Task: estimate the r2SCAN meta-GGA result for calcium hafnium titanium phosphide (Ca₂HfTiP₄) [P2/m].
Answer: shear modulus 58.5 GPa, Young's modulus E 143 GPa, Poisson's ratio 0.23, theoretical density 4.43 g cm⁻³, bulk modulus −V(∂P/∂V) 87.6 GPa and elastic anisotropy index Aᵁ 0.64

Task: estimate the r2SCAN meta-GGA result for intermetallic Ni₂Ru₄Pt₃ [C2/m].
Answer: cell volume per atom 13.5 Å³ per atom